Simulation summary

monoclinic In2TiBr2I4 [C2/m, no. 12], on the lattice of In2ZrBr2I4; PBEsol (remark: doubtful); orientationally averaged effective hole mass (harmonic average): 0.584 m₀
orthorhombic C6H5I2N [P212121, no. 19], +1% biaxial strain in the (010) plane; rVV10; orientationally averaged effective hole mass (harmonic average): 3.492 m₀; E_strain: 0.119 meV/atom; mean biaxial stress (tension positive): 0.143 GPa
orthorhombic MgSn2ZnTe4 [Pmm2, no. 25]; r²SCAN; orientationally averaged effective hole mass (harmonic average): 0.423 m₀
monoclinic PdGeS2Se [C2/m, no. 12], +1.5% biaxial strain in the (010) plane; r2SCAN+rVV10; orientationally averaged effective hole mass (harmonic average): 1.383 m₀; E_strain: 1.035 meV/atom; mean biaxial stress (tension positive): 0.593 GPa
orthorhombic Mn4P2O9 [Pnma, no. 62]; r²SCAN; orientationally averaged effective hole mass (harmonic average): 2.405 m₀; maximum local spin moment: 4.309 μ_B
alpha-Bi2SeO5; r2SCAN+rVV10; orientationally averaged effective hole mass (harmonic average): 2.013 m₀
hexagonal Xe [P63/mmc, no. 194]; vdW-DF3-opt2; orientationally averaged effective hole mass (harmonic average): 1.409 m₀; shear modulus (VRH average): 2.48 GPa; Hill-averaged Young's modulus: 6.22 GPa; C11: 7.67 GPa; C12: 3.02 GPa
orthorhombic Al2BiSbO8 [Immm, no. 71]; r²SCAN; orientationally averaged effective hole mass (harmonic average): 1.319 m₀; shear modulus (VRH average): 116.8 GPa; Hill-averaged Young's modulus: 296.3 GPa; Poisson's ratio νH in the Hill approximation: 0.268; longitudinal sound velocity vl (polycrystalline): 7.441 km/s
orthorhombic Ga5N2P2As [Imm2, no. 44]; r²SCAN (remark: doubtful); orientationally averaged effective hole mass (harmonic average): 0.231 m₀
rhombohedral Sr3Nb2O8 [R-3m, no. 166]; SG4; orientationally averaged effective hole mass (harmonic average): 2.189 m₀
tetragonal Cu2InGaS4 [I-42m, no. 121]; PBEsol (remark: doubtful: the gap is so narrow that the bands may be inverted); orientationally averaged effective hole mass (harmonic average): 0.192 m₀
tetragonal Al2SSe2 [I41md, no. 109], at 1 GPa; GLLB-SC; orientationally averaged effective hole mass (harmonic average): 0.539 m₀